Computed values

gas-phase abstraction reaction of Ga(C₂H₅)₃ with CH₃ to give Ga(C₂H₄)(C₂H₅)₂ and CH₄ by ωB97X-D3(BJ) => Hirshfeld charge of Ga in the first product 0.42 e, r_C–H (new bond in product 2) 1.10 angstrom, Mayer bond order (MBO) of the newly formed C–H bond in the second product 1.00, q(C) (Hirshfeld, second product) -0.17 e